First-principles data

crystal  space group  measured  method  result
hexagonal Ti2Nb2GaC3  P63/mmc  -  DFT (r2SCAN)  volume 12.4 Å³/atom
osarsite (OsAsS)  -  band gap = 1.3 eV  hybrid DFT (HSE06)  calculated lowest direct bandgap 2.15 eV; calculated band gap in the presence of spin-orbit coupling 1.73 eV